{"compound": "Rh2HfAl", "space_group": "P4/mmm", "method": "r2SCAN meta-GGA", "intensity reflection coefficient at 450 nm [%]": 38, "intensity reflection coefficient at 550 nm [%]": 38, "intensity reflection coefficient at 633 nm [%]": 50, "intensity reflection coefficient at 650 nm [%]": 51}
{"compound": "U2Co3Al", "space_group": "P63/mmc, hexagonal", "method": "r2SCAN meta-GGA", "largest sphere-integrated spin magnetisation [μ_B]": 1.21}
{"compound": "PaNp4S10", "space_group": "I4/m, tetragonal", "method": "r2SCAN meta-GGA", "minimum protactinium–sulfur bond distance d_min [Å]": 2.78, "minimum neptunium–sulfur bond distance d_min [Å]": 2.81}
{"compound": "Bi2CmO4Br", "space_group": "P4/mmm", "method": "HSE06 hybrid DFT", "theoretical bandgap [eV]": 1.8}
{"compound": "Mn2CuSn2", "space_group": "Pmma, orthorhombic", "method": "r2SCAN meta-GGA", "N_3d(EF) of Mn in states/(eV·Mn atom)": 0.56, "N_3d(EF) of Cu in states/(eV·Cu atom)": 0.080, "N_5s(EF) of Sn in states/(eV·Sn atom)": 0.036, "N_5p(EF) of Sn in states/(eV·Sn atom)": 0.28}
{"compound": "rock salt TaC", "experiment": "bulk modulus = 330 GPa (298 K, isothermal)", "method": "r2SCAN meta-GGA", "bulk elastic modulus [GPa]": 341}
{"compound": "YMgGaSn", "space_group": "Pmmm", "method": "r2SCAN meta-GGA", "principal EFG component Vzz at the Y site [×10²¹ V/m²]": 1.80, "asymmetry parameter of the electric field gradient at Y": 0.72, "principal EFG component Vzz at the Mg site [×10²¹ V/m²]": 0.57, "asymmetry parameter of the electric field gradient at Mg": 0.52, "magnitude of the Mg quadrupole coupling constant [MHz]": 2.76, "highest-frequency Mg NQR line [MHz]": 0.790}
{"compound": "CsBiHgTe3", "space_group": "Cmcm, orthorhombic", "method": "r²SCAN+rVV10", "electron effective mass for density of states calculations [m_0]": 0.81, "effective density of states in the conduction band at room temperature [per cm³]": 1.8e+19, "CB1–CB2 separation [eV]": 0.79, "hole effective mass [m_0]": 0.61, "valence-band density-of-states effective mass [m_0]": 1.1, "valence band effective density of states Nv at room temperature [per cm³]": 3e+19}
{"compound": "HfVCr", "space_group": "Imma", "method": "r2SCAN meta-GGA", "d(log moment)/d(log volume)": 4.55, "inverse volume compressibility [GPa]": 103}
{"compound": "Gd2Cu(SeO3)4", "space_group": "P21/c, monoclinic", "method": "r²SCAN+U", "E_f [eV/atom]": -1.8}
{"compound": "BaAlSi", "space_group": "P-6m2, hexagonal", "method": "r2SCAN meta-GGA", "E_f [eV/atom]": -0.5}
{"compound": "TiNbZn2", "space_group": "P4/mmm, tetragonal", "method": "r2SCAN meta-GGA", "elastic stiffness constant C11 [GPa]": 197, "elastic stiffness constant C12 [GPa]": 100, "elastic stiffness constant C13 [GPa]": 106, "elastic stiffness constant C33 [GPa]": 189, "elastic stiffness constant C44 [GPa]": 120, "elastic stiffness constant C66 [GPa]": 38.5}
{"compound": "TlAs3O8", "space_group": "P-3, trigonal", "method": "r2SCAN meta-GGA", "mean atoms-in-molecules (AIM) charge on Tl [e]": 0.86, "mean atoms-in-molecules (AIM) charge on As [e]": 2.89, "mean atoms-in-molecules (AIM) charge on O [e]": -1.19}
{"compound": "SrZnGe2O6", "space_group": "C2/c, monoclinic", "method": "r²SCAN shifted to the HSE06 gap", "long-wavelength index of refraction": 1.72, "high-frequency dielectric constant": 2.94, "RI at 589 nm": 1.74, "Δn(λ → ∞)": 0.043, "birefringence Δn at 589 nm": 0.044, "Abbe number": 44}
{"compound": "Sr2Pb(OH)8", "space_group": "P21/c, monoclinic", "method": "r2SCAN meta-GGA", "me* (9° from [100]) [m_0]": 0.55, "conduction-band effective mass along b [m_0]": 0.71, "effective mass of electrons at an angle of 9° to the normal of the ab plane [m_0]": 0.75}
{"compound": "WC-type HfS", "method": "r2SCAN meta-GGA", "E_coh with spin-orbit coupling [eV/atom]": 6.16}
{"compound": "Ag2GeTeS2", "space_group": "Imm2, orthorhombic", "method": "r²SCAN+rVV10", "hole eff. mass (a direction) [m_0]": 0.16, "c-axis hole effective mass [m_0]": 0.67, "effective hole mass parallel to b [m_0]": 11}
{"compound": "Ca9Ge3N2", "space_group": "P-3m1, trigonal", "method": "r2SCAN meta-GGA", "maximum ρλ over the transport axes [×10⁻¹⁶ Ω m²]": 45.9, "transport spin polarization Pt [%]": -9}
{"compound": "TlNiCoCl6", "space_group": "P312, trigonal", "method": "r²SCAN+U+rVV10", "E_f [eV/atom]": -0.9}
{"compound": "Ca2RhCu", "space_group": "P21/m, monoclinic", "method": "r2SCAN meta-GGA", "Fermi-level density of states [per eV per atom]": 0.39}
{"compound": "Co2Zn", "space_group": "I4/mmm, tetragonal", "method": "HSE06 hybrid DFT", "theoretical bandgap [eV]": 0.0}
{"compound": "La4Rh", "space_group": "I41/amd, tetragonal", "method": "r2SCAN meta-GGA", "remark": "metallic, and in good metals electrons carry most of the heat", "B/G": 2.12, "longitudinal sound velocity [km/s]": 2.97, "transverse speed of sound [km/s]": 1.60, "average sound speed v_avg [km/s]": 1.79, "characteristic Debye temperature Θ [K]": 163, "minimum phonon thermal conductivity [W/(m·K)]": 0.32}
{"compound": "W3MnIr4", "space_group": "I4/mmm, tetragonal", "method": "r2SCAN meta-GGA", "bulk elastic modulus [GPa]": 319}
{"compound": "Ru2CrGa", "space_group": "P4/mmm, tetragonal", "method": "r2SCAN meta-GGA", "ruthenium 4d occupation number per atom": 7.4, "barycentre of the filled part of the Ru 4d band referenced to the Fermi energy [eV]": -2.63, "chromium 3d occupation number per atom": 4.9, "barycentre of the filled part of the Cr 3d band referenced to the Fermi energy [eV]": -2.34, "gallium 4s occupation number per atom": 1.0, "barycentre of the filled part of the Ga 4s band referenced to the Fermi energy [eV]": -7.51}